formula & space group & functional & result & observed \\
\hline
GdPd4In & F-43m & PBEsol+DMFT & highest long-lived on-site d-electron moment in the paramagnetic (PM) phase 0.009 μ_B; maximum instantaneous local moment of a d shell 0.713 μ_B; quasiparticle mass enhancement factor m*/m$_b$ 1.029 & - \\
powellite (CaMoO$_4$) & - & DFT (PBEsol) & formation energy per atom -2.59 eV per atom & formation enthalpy -1546 kJ/mol (tetragonal, 298 K) \\